Simulation summary

| Crystal | Symmetry | Theory | Remark | Difference in adsorption energy (H minus OOH) calculated with the RPBE functional [eV] |
|---|---|---|---|---|
| MgAuSb | F-43m | RPBE | −2.98 eV on another face | -2.46 |
| Cu2GeTe2Se | Imm2 | RPBE | −3.36 eV on another face | -3.77 |